First-principles data

crystal & system & method & remark & result \\
\hline
dehydrated surface of amorphous SiO2 bearing strained, exposed Si centers and 1.4 free OH groups per square nanometer & reaction AsH3 → AsH2* + H* (with the H going to the surface's O, opening one of the surface's Si-O bonds), in-plane cell area 1.45 nm², pressure of the gas 10 Pa & transition-state theory on HSE06-D3(BJ)//r²SCAN+rVV10 & r2SCAN+rVV10 missed its lab check on sticking probabilities; one patch of a glass that a learned potential made; the slab has a lower form & log10 of the net rate per site in s⁻¹ at 150 °C, ignoring competing reactions -6.2; log10 of the net rate per site in s⁻¹ at 250 °C, ignoring competing reactions -4.8; log10 of the net rate per site in s⁻¹ at 350 °C, ignoring competing reactions -3.7; log10 of the net rate per site in s⁻¹ at 450 °C, ignoring competing reactions -3.1 \\
bare W(110) slab & reaction HfCp2Cl2 → Hf(C5H5)2Cl* + Cl* (HfCp2Cl2 = dichlorobis(cyclopentadienyl)hafnium) at a full inhibitor layer of acetic acid (bound by AcOH → C2H3O2* + ½ H2; 7.4 per nm²), less one molecule per cell,, in-plane cell area 1.48 nm², pressure of the gas 10 Pa & transition-state theory on rev-vdW-DF2//r²SCAN+rVV10 & not checked against measurements; a product has no bond to the surface, and might desorb; from a constrained structure, not a true saddle; its electronic state is in doubt; the inhibitors move aside, over an unknown barrier; the product can fall back, so it assumes a further step that takes 1 s; with estimated vibrations & log10 of the net rate per site in s⁻¹ at 150 °C, ignoring competing reactions -21.7; log10 of the net rate per site in s⁻¹ at 250 °C, ignoring competing reactions -20.3; log10 of the net rate per site in s⁻¹ at 350 °C, ignoring competing reactions -19.4 \\
amorphous Si3N4 with 4.3×10¹⁴ cm⁻² NH2 and 4.3×10¹⁴ cm⁻² NH & reaction N-H* + HfCpCl3 → N-Hf(C5H5)Cl2* + HCl (HfCpCl3 = trichloro(cyclopentadienyl)hafnium) at a full inhibitor layer of acetylacetone (enol) (bound by Hacac + NH2* → C5H7O2* + NH3; 3.4 per nm²), less one molecule per cell,, in-plane cell area 1.16 nm², pressure of the gas 10 Pa & transition-state theory on rev-vdW-DF2//r²SCAN+rVV10 & not checked against measurements; from a constrained structure, not a true saddle; its edge-sharing tetrahedra may be unusually reactive; one patch of a glass that a learned potential made; the separated products may be too high; the slab has a lower form; with estimated vibrations & log10 of the net rate per site in s⁻¹ at 150 °C, ignoring competing reactions -20.3; log10 of the net rate per site in s⁻¹ at 250 °C, ignoring competing reactions -17.1; log10 of the net rate per site in s⁻¹ at 350 °C, ignoring competing reactions -15.0 \\
OH-terminated amorphous Al2O3 (7.2 OH nm⁻²) & reaction O-[C3H9Si]* + MoCp2H2 → O-MoH(C5H5)2* + [C3H9Si]H (MoCp2H2 = bis(cyclopentadienyl)dihydridomolybdenum) at a full inhibitor layer of (dimethylamino)trimethylsilane (bound by SiMe3(NMe2) + H* → SiC3H9* + C2H7N; 2.7 per nm²), in-plane cell area 1.11 nm², pressure of the gas 10 Pa & transition-state theory on ωB97M-V//r²SCAN+rVV10 & not checked against measurements; from a constrained structure, not a true saddle; one patch of a glass that a learned potential made; the slab has a lower form; with estimated vibrations & log10 of the net rate per site in s⁻¹ at 150 °C, ignoring competing reactions -33.1; log10 of the net rate per site in s⁻¹ at 250 °C, ignoring competing reactions -26.9; log10 of the net rate per site in s⁻¹ at 350 °C, ignoring competing reactions -22.7 \\
hydroxylated ZrO2(-111) in the monoclinic phase, with 4.5 bridging OH/nm² & reaction O-H* + Hf(NMe2)4 → O-Hf(NMe2)3* + HNMe2 (Hf(NMe2)4 = tetrakis(dimethylamido)hafnium), in-plane cell area 1.33 nm², pressure of the gas 10 Pa & transition-state theory on ωB97M-V//r²SCAN+rVV10 & r2SCAN+rVV10 missed its lab check on sticking probabilities; includes a rearrangement of the surface & log10 of the net rate per site in s⁻¹ at 150 °C, ignoring competing reactions 4.1; log10 of the net rate per site in s⁻¹ at 250 °C, ignoring competing reactions 4.1; log10 of the net rate per site in s⁻¹ at 350 °C, ignoring competing reactions 4.0; log10 of the net rate per site in s⁻¹ at 450 °C, ignoring competing reactions 4.0 \\
a-Si2N2O with mixed termination (1.7 NH2 + 3.4 OH + 3.4 NH per nm²) & reaction N-H* + Si3H8 → N-SiH(SiH3)2* + H2, in-plane cell area 1.18 nm², pressure of the gas 10 Pa & transition-state theory on rev-vdW-DF2//r²SCAN+rVV10 & this method missed its lab check on sticking probabilities; its edge-sharing tetrahedra may be unusually reactive; one patch of a glass that a learned potential made; the slab has a lower form; with estimated vibrations & log10 of the net rate per site in s⁻¹ at 150 °C, ignoring competing reactions -14.6; log10 of the net rate per site in s⁻¹ at 250 °C, ignoring competing reactions -12.1; log10 of the net rate per site in s⁻¹ at 350 °C, ignoring competing reactions -10.4; log10 of the net rate per site in s⁻¹ at 450 °C, ignoring competing reactions -9.1 \\
bare Cu(100) & reaction MoF6 → MoF5* + F*, 1.01 nm² cell, gas at 10 Pa & transition-state theory on r²SCAN+rVV10 & this method missed its lab check on sticking probabilities; the product can fall back, so it assumes a further step that takes 1 s & log10 of the net rate per site in s⁻¹ at 150 °C, ignoring competing reactions -4.2; log10 of the net rate per site in s⁻¹ at 250 °C, ignoring competing reactions -3.3; log10 of the net rate per site in s⁻¹ at 350 °C, ignoring competing reactions -2.8; log10 of the net rate per site in s⁻¹ at 450 °C, ignoring competing reactions -2.4 \\
bare Ru(0001) slab & reaction RuO4 → RuO3* + O* at a full inhibitor layer of (dimethylamino)trimethylsilane (bound by SiMe3(NMe2) → SiC5H14N* + ½ H2; 1.9 per nm²), less one molecule per cell,, in-plane cell area 1.57 nm², pressure of the gas 10 Pa & transition-state theory on optB88-vdW//r²SCAN+rVV10 & not checked against measurements; an unconfirmed saddle; its electronic state is in doubt; with estimated vibrations & log10 of the net rate per site in s⁻¹ at 150 °C, ignoring competing reactions 4.3; log10 of the net rate per site in s⁻¹ at 250 °C, ignoring competing reactions 4.3; log10 of the net rate per site in s⁻¹ at 350 °C, ignoring competing reactions 4.2 \\
amorphous HfO2 with 6.7 OH per nm² & reaction O-H* + HfCp2Me2 → O-Hf(C5H5)Me2* + CpH (HfCp2Me2 = bis(cyclopentadienyl)dimethylhafnium) at a full inhibitor layer of aniline (bound by aniline + OH* → C6H6N* + H2O; 4.2 per nm²), 1.19 nm² cell, gas at 10 Pa & transition-state theory on optB88-vdW//r²SCAN+rVV10 & not checked against measurements; from a constrained structure, not a true saddle; one patch of a glass that a learned potential made; the final products' energy is unknown; with estimated vibrations & log10 of the net rate per site in s⁻¹ at 150 °C, ignoring competing reactions -63.7; log10 of the net rate per site in s⁻¹ at 250 °C, ignoring competing reactions -52.0; log10 of the net rate per site in s⁻¹ at 350 °C, ignoring competing reactions -44.1 \\
bare Mo(110) slab & reaction Mo(PhEt)2 → Mo(PhEt)* + PhEt* (Mo(PhEt)2 = bis(ethylbenzene)molybdenum) at a full inhibitor layer of bis(dimethylamino)dimethylsilane (bound by SiMe2(NMe2)2 → SiC6H17N2* + ½ H2; 2.0 per nm²), in-plane cell area 1.54 nm², pressure of the gas 10 Pa & transition-state theory on rev-vdW-DF2//r²SCAN+rVV10 & not checked against measurements; a by-product's leaving isn't counted; a higher saddle may lie on the way; a structure isn't fully relaxed; from a constrained structure, not a true saddle; the inhibitors move aside, over an unknown barrier; with estimated vibrations & log10 of the net rate per site in s⁻¹ at 150 °C, ignoring competing reactions -38.0; log10 of the net rate per site in s⁻¹ at 250 °C, ignoring competing reactions -31.0; log10 of the net rate per site in s⁻¹ at 350 °C, ignoring competing reactions -26.1 \\
OH-terminated amorphous TiO2 (4.1 OH nm⁻²) & reaction C5H7O2* + H2 → Hacac + H* at a full inhibitor layer of acetylacetone (enol) (bound by Hacac + OH* → C5H7O2* + H2O; 2.0 per nm²), in-plane cell area 1.46 nm², pressure of the gas 10 Pa & transition-state theory on optB88-vdW//r²SCAN+rVV10 & r2SCAN+rVV10 missed its lab check on layers' densities and losses; one patch of a glass that a learned potential made; the loss may only thin the layer & log10 of the net rate per site in s⁻¹ at 150 °C, ignoring competing reactions -20.4; log10 of the net rate per site in s⁻¹ at 250 °C, ignoring competing reactions -14.9; log10 of the net rate per site in s⁻¹ at 350 °C, ignoring competing reactions -11.3; log10 of the net rate per site in s⁻¹ at 450 °C, ignoring competing reactions -8.8 \\
clean (100) surface of TiN & reaction SiH3(NSi2H6) → SiH3* + NSi2H6*, in-plane cell area 1.16 nm², pressure of the gas 10 Pa & transition-state theory on r²SCAN+rVV10 & this method missed its lab check on sticking probabilities; from a constrained structure, not a true saddle; the product can fall back, so it assumes a further step that takes 1 s; the product isn't quite the equation's; with estimated vibrations & log10 of the net rate per site in s⁻¹ at 150 °C, ignoring competing reactions -0.1; log10 of the net rate per site in s⁻¹ at 250 °C, ignoring competing reactions 0.0; log10 of the net rate per site in s⁻¹ at 350 °C, ignoring competing reactions -1.4; log10 of the net rate per site in s⁻¹ at 450 °C, ignoring competing reactions -3.3 \\